r2SCAN predicts that tetragonal lanthanum magnesium arsenide (LaMgAs) (space group P4/nmm, #129) has a density of 4.84 g cm⁻³, a decomposition energy ΔEd (compound minus competing phases) of 273 meV/atom, an E_coh of 3.79 eV atom⁻¹ and a DOS at EF of 0.33 per eV per atom. r2SCAN+rVV10 gives hexagonal lanthanum iridium platinum iodide (La₂IrPtI) (space group P6̄m2, #187) a density of 9.17 g cm⁻³, a decomposition energy ΔEd (compound minus competing phases) of 115 meV/atom, an E_coh of 5.86 eV atom⁻¹ and a DOS at EF of 0.55 per eV per atom. r2SCAN predicts that cubic tungsten rhenium antimonide (WReSb) (space group F4̄3m, #216) has a density of 14.01 g cm⁻³, an E_coh of 5.65 eV atom⁻¹ and a DOS at EF of 0.126 per eV per atom. r2SCAN gives CaLaAlO4 (space group I4mm) a density of 5.30 g cm⁻³, a decomposition energy ΔEd (compound minus competing phases) of 29 meV/atom and an E_coh of 6.47 eV atom⁻¹. r2SCAN+rVV10 gives rhombohedral cesium lanthanum telluride (CsLaTe₂) (space group R3̄m, #166) a density of 5.10 g cm⁻³, a decomposition energy ΔEd (compound minus competing phases) of -110 meV/atom and an E_coh of 4.26 eV atom⁻¹. r2SCAN+rVV10 predicts that cubic HgCsCl₃ has a density of 4.96 g cm⁻³, a decomposition energy ΔEd (compound minus competing phases) of 7 meV/atom and an E_coh of 2.59 eV atom⁻¹. r2SCAN predicts that hexagonal sodium niobium boride (NaNb₃B₈) (space group P6/mmm, #191) has a density of 5.77 g cm⁻³, an E_coh of 6.38 eV atom⁻¹ and a DOS at EF of 0.17 per eV per atom. r2SCAN predicts that rhombohedral intermetallic Y₂Rh₄PbBi (space group R3̄m, #166) has a density of 11.02 g cm⁻³, a decomposition energy ΔEd (compound minus competing phases) of 73 meV/atom, an E_coh of 4.96 eV atom⁻¹ and a DOS at EF of 0.73 per eV per atom.